- PdPtSi (Pm), point defect Ga_Pt (site 1 of 3), 1 in 12: PBEsol density of states within about 0.4 eV of the Fermi level 0.162 states/eV per atom